DFT results

r²SCAN run on Li₂O₃Ta [Fddd] finished: m*_DOS (electrons) = 5.6 mₑ, effective DOS Nc (T = 300 K) = 3.3e+20 per cm³, energy distance from the lowest conduction band to the next = 0.00 eV, mh* = 2.4 mₑ, valence-band density-of-states effective mass = 4.0 mₑ, NV (300 K) = 2e+20 per cm³
r²SCAN+rVV10 run on AgBaFTe [P4/nmm] finished: m*_DOS (electrons) = 0.31 mₑ, effective DOS Nc (T = 300 K) = 4.4e+18 per cm³, energy distance from the lowest conduction band to the next = 0.16 eV, mh* = 0.69 mₑ, valence-band density-of-states effective mass = 2.5 mₑ, NV (300 K) = 9.6e+19 per cm³
r²SCAN+rVV10 run on Na₂Te₃Th [C2/m] finished: m*_DOS (electrons) = 0.87 mₑ, effective DOS Nc (T = 300 K) = 2e+19 per cm³, energy distance from the lowest conduction band to the next = 0.28 eV, mh* = 1.4 mₑ, valence-band density-of-states effective mass = 3.9 mₑ, NV (300 K) = 1.9e+20 per cm³
r²SCAN+rVV10 run on C₂₈H₂₈N₂O₄ [P1̄] finished: m*_DOS (electrons) = 8.3 mₑ, effective DOS Nc (T = 300 K) = 6e+20 per cm³, energy distance from the lowest conduction band to the next = 0.00 eV, mh* = 6.7 mₑ, valence-band density-of-states effective mass = 6.1 mₑ, NV (300 K) = 3.8e+20 per cm³
r²SCAN+rVV10 run on Ca₂Sb₂Sr [P3̄m1] finished: m*_DOS (electrons) = 1.5 mₑ, effective DOS Nc (T = 300 K) = 4.5e+19 per cm³, energy distance from the lowest conduction band to the next = 0.80 eV, mh* = 0.65 mₑ, valence-band density-of-states effective mass = 0.94 mₑ, NV (300 K) = 2.3e+19 per cm³
r²SCAN+rVV10 run on NbF₅ (niobium pentafluoride) [Pnma] finished: m*_DOS (electrons) = 13 mₑ, effective DOS Nc (T = 300 K) = 1.1e+21 per cm³, energy distance from the lowest conduction band to the next = 0.00 eV, mh* = 22 mₑ, valence-band density-of-states effective mass = 32 mₑ, NV (300 K) = 4.6e+21 per cm³
r²SCAN+U+rVV10 run on RbPbVCl6 [P312] finished: m*_DOS (electrons) = 7.0 mₑ, effective DOS Nc (T = 300 K) = 4.6e+20 per cm³, CB1–CB2 separation within the CBM spin channel = 1.38 eV, energy of the opposite-spin conduction band minimum above the CBM = 1.27 eV, mh* = 3.1 mₑ, valence-band density-of-states effective mass = 3.2 mₑ
r²SCAN+U run on La3Al2VO9 [C2/m] finished: m*_DOS (electrons) = 3.9 mₑ, effective DOS Nc (T = 300 K) = 1.9e+20 per cm³, CB1–CB2 separation within the CBM spin channel = 0.51 eV, mh* = 14 mₑ, valence-band density-of-states effective mass = 12 mₑ, NV (300 K) = 9.9e+20 per cm³
r²SCAN run on Al₃Ca₃O₁₄SbSi₂ [P321] finished: m*_DOS (electrons) = 0.52 mₑ, effective DOS Nc (T = 300 K) = 9.5e+18 per cm³, energy distance from the lowest conduction band to the next = 2.21 eV, mh* = 7.7 mₑ, valence-band density-of-states effective mass = 9.7 mₑ, NV (300 K) = 7.6e+20 per cm³
r²SCAN+U run on ZnMn2(PO4)2·H2O [P21/c] finished: m*_DOS (electrons) = 0.48 mₑ, effective DOS Nc (T = 300 K) = 8.4e+18 per cm³, CB1–CB2 separation within the CBM spin channel = 1.23 eV, mh* = 31 mₑ, valence-band density-of-states effective mass = 15 mₑ, NV (300 K) = 1.5e+21 per cm³
r²SCAN+rVV10 run on C9H14ClNO4 [P-1] finished: m*_DOS (electrons) = 7.0 mₑ, effective DOS Nc (T = 300 K) = 4.6e+20 per cm³, energy distance from the lowest conduction band to the next = 0.08 eV, mh* = 9.6 mₑ, valence-band density-of-states effective mass = 8.5 mₑ, NV (300 K) = 6.2e+20 per cm³
r²SCAN+rVV10 run on F₃N₂Pd [C2/m] finished: m*_DOS (electrons) = 5.7 mₑ, effective DOS Nc (T = 300 K) = 3.4e+20 per cm³, CB1–CB2 separation within the CBM spin channel = 0.30 eV, mh* = 0.82 mₑ, valence-band density-of-states effective mass = 6.4 mₑ, NV (300 K) = 4e+20 per cm³